Computed values

When Ti on Al's site next to Zn on Al's site in wurtzite AlN (P63mc) (charge -1, spin 1/2, about Cs symmetry, nucleus: Al with 4 N at 1.85 to 1.90 Å, 3.19 Å from the atom with the most spin, mean of 2 alike) is calculated with PBEsol on HSE06 geometries (remark: the sign means little, as η is near 1), the quadrupole coupling eQVzz/h of ²⁷Al is 2.16 MHz.